Computed values

Formula  Space group  Theory  Remark  Bulk modulus [GPa]
Rh2CdIn intermetallic  P4/mmm  DFT-HSE06  -  159
BeZnCd2SeTe3  Amm2  MACE-MPA-0+D3(BJ) (machine-learned potential)  -  52
tantalum gallium boride (Ta3GaB3)  Imm2  PET-OMAD-S (machine-learned potential)  doubtful: it relaxed to a cell whose proportions differ from the given one's by over 8%  194
beryllium magnesium zinc telluride (BeMg2Zn2Te5)  R3m  PET-OMat-S (machine-learned potential)  -  40
ZrTi5AgIn intermetallic  Pmm2  DFT-PBEsol  -  120
radium strontium hafnium oxide (Ra2SrHf2O7)  I4/mmm  DFT-PBEsol  -  127
ordered Mg1.5Hg0.5MnTe3  P3m1  MACE-MPA-0 (machine-learned potential)  not the ground state  37
NbAl7  Fm-3m  PET-OMat-S (machine-learned potential)  -  88
PbMgSeTe  R3m  DFT-PBEsol  -  52
magnesium titanium nitride (MgTiN2)  R-3m  DFT-PBEsol  -  214
Y3PdZn2 intermetallic  P-3m1  DFT-HSE06  -  70
Li2ZnSiS4  I-42m  vdW-DF2  -  45